DFT results

We ran DFT (PBEsol) on CsLiB₂C₁₄ (Amm2, orthorhombic) and found that its density is 2.54 g/cm³, its energy above competing phases is 26 meV/atom and its states at Fermi level is 0.01 per eV per atom.

When HoBeSi (P6₃/mmc, hexagonal) is calculated with r2SCAN meta-GGA (remark: 4f moments left out), the net magnetic moment is 0.00 μB per atom.

We ran r2SCAN meta-GGA on interstitial H (Hᵢ) in skutterudite-type NiP₃ and found that its binding energy of one added H atom is -0.63 eV, its volume that one added H atom takes up is 2.7 Å³ and its change of the cell's net moment with one H atom added is 0.00 μB.

When NaH (Fm-3m) is calculated with HSE06 hybrid DFT, the calculated least direct gap is 5.87 eV.

We ran r2SCAN meta-GGA on BaLa₃W₈Si₈C₄ (P4/mmm, tetragonal) and found that its shear modulus is 121 GPa and its Young's modulus is 294 GPa.

When Bi₂MgO₆ (P3̄1m, trigonal) is calculated with r²SCAN+rVV10, the exfoliation energy is 26.8 meV/Å².

We ran r2SCAN meta-GGA on Ru₃Ta₄O₁₄ (P4₂/mnm, tetragonal) and found that its formation energy is -2.35 eV per atom.

When the Ca₂ZnGe₂O₇ (001) surface (P4̄2₁m, tetragonal) is calculated with r2SCAN meta-GGA, the surface energy is 0.99 J/m².

We ran HSE06 hybrid DFT on Ni₇O₈ (Cmmm, orthorhombic) and found that its formation energy is -1.35 eV per atom.

We ran r2SCAN meta-GGA on Li₂₅Zr₁₂CN₂₃ (Cm, monoclinic) and found that its bulk modulus is 140 GPa.

We ran r2SCAN meta-GGA on delafossite AgFeO2 (R-3m) and found that its density is 6.57 g/cm³, its energy above competing phases is -6 meV/atom and its cohesive energy is 4.42 eV/atom. Measurements on it find a density of 6.39 g/cm³ (delafossite, single crystal, Berman balance in toluene).

When Ni₂Pt₂As₅ (P6̄m2, hexagonal) is calculated with r2SCAN meta-GGA, the shear modulus is 38 GPa and the Young's modulus is 103 GPa.

When AgSO4 (P21/m) is calculated with r2SCAN meta-GGA, the formation energy is -1.00 eV per atom.

When the Y₂Pd (100) surface (Fd3̄m, cubic) is calculated with r2SCAN meta-GGA, the surface energy is 1.15 J/m².

When TlSc₅O₈ (C2/m, monoclinic) is calculated with HSE06 hybrid DFT, the calculated least direct gap is 3.65 eV and the calculated band gap with spin-orbit coupling is 3.05 eV.

When BaCaAl₄Si₄O₁₆ (P3̄, trigonal) is calculated with r²SCAN+rVV10, the shear modulus is 43 GPa and the Young's modulus is 114 GPa.